First-principles data

PBEsol gives orthorhombic GaNdO<sub>3</sub> ((001) biaxial strain, ε = +1%) a longest Nd bond length in the first coordination shell of 2.695 angstrom and a strain perpendicular to the (001) plane of -0.940 %.